Calculated properties

Task: estimate the HSE06 at r2SCAN's lattice result for C<sub>O</sub>–Si<sub>Hf</sub> in ordered Hf<sub>0.5</sub>Zr<sub>0.5</sub>O<sub>2</sub> (Pc, no. 7) (polar orthorhombic phase, Hf and Zr in alternate (001) planes, charge +4, at a 4-fold site of O, C1 symmetry, local vibrational mode: the 2nd highest of 5, mainly a stretch of O-C) (remark: its lab check passed, but had no case like this).
Answer: harmonic vibrational frequency 1444 1/cm

Task: estimate the RPBE at r2SCAN's lattice result for S<sub>Si</sub>–N<sub>i</sub> in diamond cubic Si (charge +1, Cs symmetry, local vibrational mode: the highest of 3).
Answer: vibrational wavenumber in the harmonic approximation using a cell with 64 sites and a single k point 1023 1/cm

Task: estimate the r2SCAN+rVV10 result for the band of the rock of CH3 bonded to N (mixed with the rock of CH3 bonded to C; twist of CH2 bonded to C and N; the highest in wavenumber of 3 such; one mode per cell) at the reacting site after the step Hf(NEtMe)4 → Hf(NEtMe)3* + NEtMe* on bare beta-Si<sub>3</sub>N<sub>4</sub> (0001) (A<sub>cell</sub> = 1.5 nm²) (remark: such values missed their lab check in r2SCAN+rVV10; the product may have lower forms).
Answer: harmonic frequency 1246 1/cm

Task: estimate the r2SCAN+rVV10 result for a gain peak (mostly the bend of NH bonded to Hf and Si) in the infrared difference spectrum (after less before, reacting groups only, field normal to the surface, 20 cm-1 line width) of the step N-H* + Hf(NEtMe)4 → N-Hf(NEtMe)3* + HNEtMe on (101) surface of α-cristobalite SiO<sub>2</sub> with 4.9 NH<sub>2</sub> groups per nm² (A<sub>cell</sub> = 1.6 nm²) (remark: such values missed their lab check in r2SCAN+rVV10; one of several forms of this termination; the product may have lower forms).
Answer: harmonic frequency 1052 1/cm

Task: estimate the HSE06 at r2SCAN's lattice result for interstitial N next to interstitial N in monoclinic HfO2 (P21/c) (charge +4, Ci symmetry, local vibrational mode: the 3rd highest of 5, shared by the defect's N and N) (remark: its lab check passed, but had no case like this).
Answer: harmonic vibrational frequency 1009 1/cm

Q: What does HSE06 at r2SCAN's lattice give for B<sub>C</sub>–C<sub>i</sub> in 4H-SiC (4H polytype, charge -1, Cs symmetry, local vibrational mode: the highest of 3 found about its light atoms, shared by the defect's C and B)?
A: The harmonic vibrational frequency is 1373 1/cm.